Simulation summary

rhombohedral Al18Zn5O32 in R3m, rhombohedral; DFT-HSE06; volume: 9.5 Å³/atom
orthorhombic ordered In0.2Al0.8N in Cmc21, orthorhombic, aluminum-site silicon; a hydrogen-like model (on r2SCAN's band mass) (remark: a hydrogen-like estimate); Si's donor level below the conduction-band bottom, by HSE06: 0.05 eV; defect's deepest level by HSE06, from the nearer band edge: 0.05 eV
WC-type HfS in P-6m2, hexagonal; r2SCAN+rVV10; net moment: 0.00 μB/atom
tetragonal GaInCuAgSe4 in I-4, tetragonal; r2SCAN+rVV10; volume: 24.4 Å³/atom